Simulation summary

MoSeTe in P63mc, P substituting for Te, 1 in 8 by HSE06 hybrid DFT → computed width of the largest electronic gap close to EF 0.619 eV, computed HOMO-LUMO gap 0.000 eV
Ga3Al5As8 in P3m1, Ge substituting for Ga (site 2 of 3), 1 in 9 by DFT (PBE) (remark: doubtful) → computed width of the largest electronic gap close to EF 0.416 eV